We ran BEEF-vdW on the (10-11) surface of Fe4Ni [R-3m] (4.2 Å film) and found that its net spin moment is 2.39 μ_B/atom.

When a (001)-oriented Fe3Si4 surface [C2/m, monoclinic] (13.3 Å thick film) is calculated with HSE06, the net spin moment is 0.84 μ_B/atom.

We ran PBEsol+SOC on Y2CrCo2Al [C2/m, monoclinic] and found that its net spin moment is 0.35 μ_B/atom.

We ran PBEsol on the (10-10) surface of Y2Co3Ge [P63/mmc] (13.4 Å film) and found that its net spin moment is 0.09 μ_B/atom.

When a (101)-oriented Ir2Co surface [I4/mmm, tetragonal] (10.3 Å thick film) is calculated with r2SCAN, the net spin moment is 0.78 μ_B/atom.

When the (10-10) surface of MnCuGa [P63/mmc] (10.6 Å film) is calculated with BEEF-vdW, the net spin moment is 1.11 μ_B/atom.

When a sheet of VSnSe4 [C2/m] (2 layers) is calculated with EV93, the net spin moment is 0.18 μ_B/atom.

When a (110)-oriented MnCo2Ga8 surface [Cmmm, orthorhombic] (19.2 Å thick film) is calculated with r2SCAN, the net spin moment is 0.29 μ_B/atom.